Computed values

When wurtzite SZn is calculated with TASK, the calculated band gap is 4.00 eV. Experiment gives it a band gap of 3.91 eV (2H, 2 K, gap at Gamma).

We ran PBEsol+D3(BJ) on a nanosheet of AsBiSTe<sub>2</sub> and found that its calculated band gap is 0.87 eV.